Relaxed structures from a DFT study of Fe on Al's site at the Sb core of the 30° Shockley partial in AlSb (F-43m)

They can include metastable forms and reference structures, such as a clean host or a free molecule. Learned potentials proposed many of the starting structures, and made any amorphous part.

The defect in the dipole's cell (Al287FeSb288, net moment 5 μB), relaxed in r2SCAN:
576
Lattice="23.3494 -21.4254 1.0394 22.1577 21.4254 -0.9375 0 0 17.4789" pbc="T T T"
Sb 13.612 10.252 -0.401
Al 16.155 11.132 -0.262
Al 31.293 11.139 -0.328
Sb 18.729 6.683 -0.212
Sb 26.309 6.668 -0.177
Al 21.258 7.563 -0.175
Al 28.824 7.553 -0.236
Sb 21.229 10.237 -0.189
Sb 28.79 10.226 -0.24
Al 23.754 11.123 -0.184
Sb 16.184 13.814 -0.233
Al 18.724 14.699 -0.155
Al 26.274 14.688 -0.178
Sb 23.869 3.105 -0.091
Al 18.797 4.011 -0.14
Al 26.384 3.996 -0.117
Sb 23.756 13.798 -0.144
Sb 18.793 17.375 -0.062
Sb 26.3 17.364 -0.094
Al 23.998 0.434 0.041
Al 21.331 18.283 -0.035
Al 16.565 0.457 0.051
Sb 14.097 -0.467 0.157
Al 14.135 -3.157 0.31
Al 29.27 -3.116 0.254
Sb 31.912 -7.559 0.422
Sb 34.465 -3.908 0.417
Al 11.684 -6.865 0.505
Al 34.445 -6.611 0.524
Sb 11.709 -4.232 0.512
Sb 9.135 -7.63 0.644
Al 6.645 -3.153 0.771
Al 37.027 -3.064 0.912
Sb 6.717 -0.462 0.932
Al 4.263 0.487 1.05
Sb 44.903 -0.461 1.167
Al 42.402 0.448 1.233
Sb 4.611 3.144 1.319
Sb 37.195 -0.404 1.368
Al 7.179 4.013 1.392
Sb 7.239 6.692 1.494
Al 37.579 4.08 1.617
Sb 37.62 6.742 1.657
Al 9.791 7.549 1.698
Sb 12.414 3.04 1.781
Sb 35.072 3.259 1.811
Al 32.586 7.618 1.806
Sb 32.567 10.279 1.833
Al 12.344 11.173 1.76
Al 14.944 3.986 1.945
Sb 14.904 6.671 1.864
Sb 30.093 6.678 1.94
Sb 17.427 10.241 1.935
Sb 10.49 -0.641 2.004
Al 30.158 4.002 2.005
Sb 22.525 6.671 2.017
Al 17.442 7.562 1.959
Al 25.047 7.556 2.008
Sb 25.013 10.23 1.997
Al 19.961 11.127 1.993
Al 27.532 11.115 1.953
Sb 19.978 13.805 2.033
Sb 27.524 13.789 1.989
Sb 32.741 -0.452 2.121
Sb 20.072 3.114 2.067
Sb 27.652 3.107 2.07
Al 22.595 3.998 2.082
Al 22.506 14.697 2.051
Sb 22.561 17.374 2.144
Al 25.084 18.281 2.119
Sb 25.301 -0.458 2.22
Al 20.233 0.445 2.245
Al 27.812 0.435 2.182
Sb 17.726 -0.451 2.293
Fe 12.844 0.471 2.263
Sb 20.402 -18.297 2.397
Al 22.921 -17.39 2.359
Sb 22.992 -14.714 2.442
Al 22.99 -6.687 2.45
Sb 22.928 -4.014 2.376
Al 17.875 -3.123 2.405
Al 25.45 -3.128 2.382
Al 17.972 -13.804 2.507
Al 25.52 -13.822 2.452
Sb 17.977 -11.134 2.535
Sb 25.547 -11.145 2.483
Al 28.079 -10.259 2.53
Al 20.493 -10.248 2.485
Sb 20.47 -7.574 2.467
Sb 28.072 -7.581 2.501
Sb 15.373 -4.027 2.506
Sb 30.565 -4.01 2.481
Al 33.092 -3.075 2.533
Al 15.42 -6.703 2.553
Al 30.605 -6.687 2.582
Al 10.406 -3.267 2.625
Al 35.056 0.719 2.62
Sb 33.166 -11.179 2.689
Al 12.935 -10.289 2.677
Sb 12.921 -7.625 2.713
Sb 35.717 -7.554 2.741
Al 7.878 -6.753 2.844
Sb 7.89 -4.084 2.907
Al 38.266 -6.7 2.981
Al 8.177 0.45 3.009
Sb 38.326 -4.021 3.071
Al 40.888 -3.142 3.171
Sb 3.086 -0.461 3.238
Al 0.592 0.459 3.301
Sb 41.153 -0.473 3.399
Al 38.656 0.4 3.504
Sb 8.502 3.079 3.558
Sb 38.803 3.102 3.752
Al 11.086 3.893 3.923
Sb 11.078 6.605 3.909
Al 36.366 7.61 3.862
Al 33.868 4.178 4.006
Sb 33.828 6.818 3.997
Al 13.609 7.55 4.026
Sb 13.612 10.247 3.97
Al 31.308 11.138 4.038
Al 28.832 7.566 4.129
Sb 28.796 10.238 4.128
Al 16.151 11.136 4.109
Sb 16.174 13.82 4.141
Sb 16.242 3.102 4.17
Sb 31.425 3.107 4.177
Al 18.779 3.994 4.231
Al 26.385 3.997 4.249
Sb 18.719 6.671 4.158
Sb 26.318 6.671 4.189
Al 21.251 7.557 4.195
Sb 21.229 10.234 4.179
Al 23.755 11.124 4.186
Sb 23.766 13.802 4.223
Al 18.714 14.699 4.22
Al 26.288 14.696 4.191
Al 31.52 0.411 4.33
Sb 23.873 3.108 4.275
Sb 18.773 17.376 4.32
Sb 26.342 17.376 4.272
Al 21.309 18.282 4.341
Sb 21.534 -0.454 4.417
Sb 29.019 -0.46 4.412
Al 16.375 0.435 4.437
Al 24.038 0.438 4.397
Sb 24.166 -18.288 4.538
Sb 13.835 -0.484 4.531
Al 19.146 -17.398 4.598
Al 26.703 -17.384 4.552
Sb 26.781 -14.708 4.64
Al 21.731 -13.822 4.635
Sb 24.258 -7.579 4.644
Sb 19.149 -4.019 4.586
Sb 26.73 -4.022 4.59
Al 21.659 -3.125 4.552
Al 29.256 -3.122 4.631
Sb 19.214 -14.718 4.675
Al 29.321 -13.823 4.708
Sb 21.75 -11.144 4.667
Sb 29.36 -11.14 4.728
Al 16.719 -10.254 4.731
Al 24.274 -10.255 4.664
Sb 16.697 -7.584 4.721
Al 19.209 -6.69 4.654
Al 26.787 -6.696 4.671
Al 14.103 -3.139 4.689
Sb 14.214 -11.159 4.829
Al 31.9 -10.251 4.848
Sb 31.917 -7.556 4.791
Sb 34.484 -3.906 4.782
Al 11.626 -6.696 4.88
Al 34.452 -6.611 4.89
Sb 11.592 -3.998 4.895
Sb 9.13 -7.619 5.014
Al 6.709 -3.155 5.14
Sb 6.978 -0.473 5.245
Al 35.116 0.718 5.235
Al 37.067 -3.098 5.26
Al 4.448 0.456 5.377
Sb 44.823 -0.461 5.562
Al 42.325 0.451 5.64
Sb 37.432 -0.472 5.717
Sb 4.641 3.128 5.678
Al 7.199 4.003 5.742
Sb 7.25 6.685 5.85
Al 37.606 4.082 5.957
Sb 37.628 6.744 6.026
Sb 35.116 3.235 6.135
Al 9.798 7.544 6.058
Al 12.344 11.174 6.128
Sb 12.399 3.038 6.209
Sb 14.898 6.662 6.239
Al 32.579 7.628 6.209
Sb 32.565 10.286 6.216
Al 14.941 3.977 6.325
Al 30.147 4.007 6.343
Sb 30.087 6.683 6.309
Al 17.437 7.557 6.328
Sb 17.426 10.237 6.302
Al 27.529 11.108 6.324
Sb 20.077 3.114 6.432
Sb 27.643 3.108 6.44
Al 22.599 3.997 6.449
Sb 22.526 6.67 6.384
Al 25.048 7.553 6.374
Sb 25.011 10.226 6.366
Al 19.961 11.123 6.361
Sb 19.982 13.801 6.397
Sb 27.515 13.779 6.365
Al 22.509 14.697 6.415
Sb 32.961 -0.391 6.473
Sb 22.569 17.374 6.501
Al 25.092 18.287 6.473
Sb 17.749 -0.458 6.586
Sb 25.269 -0.462 6.611
Al 20.251 0.445 6.573
Al 27.77 0.435 6.583
Al 22.908 -17.388 6.733
Sb 20.385 -18.295 6.771
Sb 22.986 -14.712 6.813
Al 25.514 -13.814 6.823
Sb 20.468 -7.574 6.844
Al 22.988 -6.689 6.824
Sb 15.382 -4.045 6.85
Sb 22.924 -4.016 6.753
Sb 30.59 -3.987 6.845
Al 17.879 -3.128 6.76
Al 25.444 -3.131 6.755
Al 12.677 0.416 6.798
Al 17.978 -13.802 6.874
Sb 17.978 -11.131 6.909
Sb 25.547 -11.137 6.852
Al 28.081 -10.25 6.902
Al 20.494 -10.247 6.858
Sb 28.082 -7.57 6.87
Al 15.427 -6.716 6.909
Al 30.618 -6.67 6.949
Al 33.123 -3.041 6.89
Al 12.934 -10.293 7.012
Sb 12.924 -7.632 7.008
Sb 33.169 -11.183 7.054
Sb 35.712 -7.553 7.113
Al 7.868 -6.768 7.223
Al 10.374 -3.279 7.197
Sb 7.864 -4.107 7.314
Al 38.259 -6.696 7.362
Sb 38.307 -4.014 7.469
Sb 3.127 -0.453 7.531
Al 40.867 -3.132 7.554
Al 0.628 0.46 7.617
Al 8.006 0.485 7.56
Sb 10.375 -0.662 7.81
Sb 41.059 -0.456 7.822
Al 38.553 0.476 7.965
Sb 8.463 3.114 7.952
Sb 38.786 3.15 8.137
Al 36.362 7.616 8.229
Al 11.057 3.924 8.316
Al 33.867 4.056 8.349
Sb 11.066 6.624 8.285
Sb 13.612 10.25 8.338
Sb 33.853 6.728 8.355
Al 13.605 7.556 8.396
Al 31.293 11.138 8.411
Sb 16.275 3.113 8.54
Sb 31.39 3.134 8.535
Sb 18.729 6.684 8.527
Al 28.824 7.553 8.503
Sb 21.229 10.237 8.55
Sb 28.789 10.225 8.499
Al 16.155 11.132 8.477
Sb 16.184 13.813 8.506
Al 31.606 0.472 8.617
Sb 23.868 3.105 8.647
Al 18.798 4.011 8.598
Al 26.383 3.995 8.621
Sb 26.308 6.668 8.561
Al 21.259 7.563 8.563
Al 23.754 11.122 8.555
Sb 23.755 13.798 8.595
Al 18.723 14.699 8.584
Al 26.273 14.688 8.561
Sb 26.299 17.364 8.645
Sb 29.097 -0.45 8.746
Sb 18.792 17.375 8.677
Al 21.33 18.283 8.704
Sb 21.484 -0.452 8.796
Al 23.997 0.434 8.778
Al 16.573 0.456 8.784
Sb 24.176 -18.289 8.898
Al 26.713 -17.387 8.907
Al 21.646 -3.123 8.924
Sb 14.12 -0.49 8.881
Al 19.145 -17.392 8.977
Sb 19.212 -14.713 9.048
Sb 26.785 -14.71 9
Al 21.731 -13.819 9.008
Sb 21.754 -11.142 9.038
Al 24.277 -10.252 9.036
Sb 24.265 -7.576 9.013
Al 19.195 -6.688 9.026
Al 26.793 -6.689 9.039
Sb 19.133 -4.014 8.959
Sb 26.741 -4.014 8.956
Al 14.142 -3.171 9.044
Al 29.27 -3.116 8.993
Al 29.328 -13.834 9.07
Sb 29.361 -11.148 9.095
Al 16.708 -10.256 9.103
Sb 16.681 -7.583 9.097
Sb 14.191 -11.139 9.199
Al 31.9 -10.256 9.214
Sb 31.913 -7.56 9.16
Al 11.685 -6.869 9.242
Sb 11.712 -4.239 9.25
Sb 34.465 -3.908 9.156
Al 34.445 -6.612 9.263
Sb 9.135 -7.632 9.383
Al 6.644 -3.15 9.513
Al 37.027 -3.064 9.651
Sb 6.699 -0.457 9.673
Al 4.251 0.487 9.785
Sb 44.902 -0.461 9.907
Al 42.402 0.448 9.973
Sb 37.196 -0.404 10.108
Sb 4.609 3.144 10.059
Al 7.177 4.014 10.132
Sb 7.238 6.693 10.232
Al 37.579 4.08 10.357
Sb 37.62 6.742 10.397
Al 9.79 7.55 10.435
Al 32.586 7.618 10.545
Al 12.345 11.174 10.499
Sb 12.439 3.075 10.559
Sb 35.072 3.259 10.55
Sb 14.911 6.683 10.605
Sb 32.567 10.278 10.572
Sb 10.438 -0.67 10.736
Al 14.968 4.006 10.687
Al 30.158 4.002 10.744
Sb 30.093 6.678 10.679
Al 17.448 7.569 10.698
Al 25.047 7.556 10.747
Sb 17.43 10.247 10.675
Sb 25.012 10.229 10.736
Al 19.964 11.13 10.733
Al 27.53 11.113 10.692
Sb 27.521 13.785 10.728
Sb 20.075 3.115 10.806
Sb 27.651 3.107 10.81
Al 22.598 3.999 10.821
Sb 22.525 6.672 10.757
Sb 19.979 13.807 10.772
Al 22.507 14.698 10.79
Sb 32.742 -0.451 10.86
Al 27.811 0.435 10.921
Sb 22.56 17.375 10.883
Al 25.084 18.282 10.857
Sb 25.299 -0.458 10.959
Sb 17.732 -0.449 11.03
Al 12.82 0.45 10.993
Al 20.238 0.447 10.983
Sb 20.402 -18.296 11.136
Al 22.921 -17.389 11.098
Sb 22.928 -4.014 11.116
Al 17.877 -3.122 11.145
Al 25.45 -3.128 11.121
Sb 22.992 -14.714 11.181
Al 17.972 -13.804 11.248
Al 25.519 -13.822 11.19
Sb 25.547 -11.145 11.222
Al 20.493 -10.247 11.225
Sb 20.47 -7.574 11.207
Sb 28.072 -7.581 11.239
Al 22.99 -6.687 11.19
Sb 15.377 -4.032 11.244
Sb 30.565 -4.009 11.22
Sb 17.976 -11.133 11.277
Al 28.079 -10.258 11.268
Al 15.42 -6.706 11.293
Al 30.605 -6.686 11.319
Al 33.092 -3.075 11.272
Sb 33.166 -11.178 11.427
Al 12.935 -10.289 11.416
Al 10.4 -3.284 11.361
Al 35.057 0.719 11.359
Sb 12.921 -7.626 11.452
Sb 35.717 -7.554 11.48
Al 7.873 -6.757 11.582
Sb 7.886 -4.093 11.646
Al 38.267 -6.699 11.72
Al 8.165 0.458 11.741
Sb 38.326 -4.021 11.811
Al 40.889 -3.142 11.911
Sb 3.083 -0.46 11.979
Al 0.59 0.459 12.042
Sb 41.155 -0.473 12.14
Al 38.657 0.4 12.245
Sb 8.501 3.085 12.3
Sb 38.803 3.102 12.491
Al 36.366 7.611 12.603
Al 11.077 3.915 12.675
Al 33.868 4.179 12.746
Sb 11.074 6.619 12.651
Sb 33.828 6.818 12.737
Sb 13.612 10.251 12.71
Al 13.609 7.556 12.766
Al 16.152 11.138 12.849
Al 31.308 11.137 12.777
Sb 16.255 3.115 12.914
Sb 31.425 3.107 12.917
Sb 18.724 6.677 12.898
Sb 26.318 6.671 12.929
Al 21.255 7.561 12.935
Al 28.832 7.566 12.869
Sb 21.231 10.237 12.919
Sb 28.796 10.238 12.867
Al 23.756 11.125 12.925
Sb 16.174 13.822 12.881
Al 26.288 14.696 12.93
Sb 23.873 3.109 13.014
Al 18.791 4.002 12.972
Al 26.386 3.997 12.989
Sb 23.767 13.803 12.963
Al 18.715 14.7 12.96
Sb 26.342 17.376 13.01
Al 24.038 0.439 13.137
Al 31.52 0.411 13.07
Sb 18.773 17.377 13.06
Al 21.31 18.282 13.081
Sb 21.533 -0.453 13.158
Sb 29.019 -0.46 13.151
Al 16.408 0.452 13.18
Sb 24.165 -18.288 13.277
Al 19.146 -17.399 13.338
Al 26.701 -17.383 13.29
Sb 19.149 -4.017 13.326
Sb 26.73 -4.022 13.329
Al 21.66 -3.124 13.293
Sb 13.881 -0.465 13.301
Sb 19.214 -14.719 13.415
Sb 26.78 -14.707 13.379
Al 21.732 -13.822 13.375
Al 29.319 -13.821 13.446
Sb 21.75 -11.144 13.407
Al 24.275 -10.255 13.403
Sb 24.258 -7.579 13.383
Al 19.208 -6.69 13.395
Al 26.787 -6.696 13.411
Al 14.098 -3.135 13.416
Al 29.256 -3.122 13.37
Sb 29.359 -11.138 13.467
Al 16.718 -10.252 13.473
Sb 16.696 -7.581 13.464
Sb 31.917 -7.553 13.529
Sb 34.484 -3.905 13.521
Sb 14.213 -11.158 13.57
Al 31.899 -10.247 13.584
Al 11.625 -6.695 13.619
Al 34.452 -6.61 13.629
Sb 11.591 -3.997 13.634
Sb 9.13 -7.619 13.752
Al 6.709 -3.157 13.876
Al 37.068 -3.098 14
Sb 6.979 -0.474 13.981
Al 35.116 0.718 13.974
Al 4.45 0.456 14.116
Sb 44.826 -0.461 14.304
Al 42.326 0.45 14.381
Sb 4.638 3.13 14.416
Sb 37.432 -0.472 14.456
Al 7.194 4.008 14.48
Sb 7.248 6.69 14.588
Al 37.606 4.082 14.696
Sb 37.629 6.744 14.766
Al 9.792 7.559 14.794
Sb 35.116 3.235 14.874
Al 32.579 7.629 14.949
Al 12.345 11.177 14.868
Sb 12.396 3.053 14.951
Sb 14.898 6.665 14.979
Sb 30.087 6.683 15.048
Sb 17.427 10.239 15.042
Sb 32.565 10.287 14.956
Al 14.943 3.982 15.066
Al 30.147 4.008 15.082
Sb 22.528 6.671 15.125
Al 17.438 7.559 15.068
Al 25.049 7.554 15.113
Sb 25.011 10.227 15.105
Al 19.962 11.124 15.101
Al 27.53 11.109 15.063
Sb 19.983 13.802 15.137
Sb 27.516 13.779 15.104
Sb 32.961 -0.391 15.212
Sb 20.08 3.116 15.174
Sb 27.643 3.108 15.18
Al 22.602 3.999 15.19
Al 22.511 14.697 15.155
Sb 22.57 17.374 15.241
Al 25.094 18.287 15.212
Sb 17.754 -0.455 15.333
Al 20.256 0.447 15.319
Al 27.77 0.435 15.323
Sb 25.27 -0.462 15.352
Sb 20.385 -18.295 15.511
Al 22.909 -17.388 15.472
Sb 22.924 -4.016 15.493
Al 17.878 -3.126 15.5
Al 25.445 -3.131 15.495
Al 12.667 0.435 15.541
Sb 22.987 -14.712 15.553
Al 17.978 -13.802 15.614
Al 25.514 -13.814 15.563
Sb 17.978 -11.131 15.649
Sb 25.548 -11.137 15.592
Al 20.495 -10.247 15.598
Al 28.082 -10.25 15.641
Sb 20.468 -7.574 15.583
Sb 28.082 -7.57 15.61
Al 22.988 -6.689 15.563
Sb 15.376 -4.029 15.587
Sb 30.59 -3.987 15.584
Al 33.123 -3.041 15.63
Sb 12.922 -7.628 15.748
Al 15.423 -6.706 15.651
Al 30.618 -6.67 15.688
Sb 33.167 -11.172 15.792
Al 12.934 -10.29 15.753
Sb 35.713 -7.551 15.853
Al 10.373 -3.276 15.935
Al 7.868 -6.769 15.96
Al 38.26 -6.695 16.102
Sb 7.864 -4.108 16.051
Sb 38.307 -4.013 16.209
Al 40.867 -3.132 16.294
Sb 3.136 -0.454 16.274
Al 8.011 0.489 16.293
Al 0.634 0.459 16.36
Sb 10.376 -0.659 16.545
Sb 41.059 -0.456 16.562
Al 38.553 0.475 16.705
Sb 8.461 3.12 16.687
Sb 38.786 3.15 16.876
Sb 11.062 6.642 17.017
Al 36.362 7.616 16.969
Al 11.05 3.947 17.052
Al 33.867 4.056 17.089
Sb 33.853 6.729 17.095
Al 13.604 7.558 17.135
Sb 16.272 3.113 17.28
Sb 31.391 3.134 17.275
Al 31.607 0.472 17.356
Sb 21.486 -0.453 17.539
Sb 29.098 -0.45 17.486
Sb 24.176 -18.289 17.637
Al 26.712 -17.387 17.646
Al 19.146 -17.392 17.717
Sb 26.786 -14.711 17.74
Al 21.731 -13.82 17.747
Sb 19.132 -4.014 17.698
Sb 26.741 -4.014 17.696
Al 21.645 -3.123 17.663
Sb 19.213 -14.714 17.787
Al 29.327 -13.833 17.81
Sb 21.755 -11.143 17.777
Sb 29.361 -11.148 17.835
Al 16.707 -10.253 17.842
Al 24.278 -10.252 17.775
Sb 16.68 -7.58 17.835
Sb 24.265 -7.576 17.753
Al 19.195 -6.688 17.765
Al 26.794 -6.689 17.779
Sb 14.191 -11.138 17.938
Al 31.899 -10.254 17.956
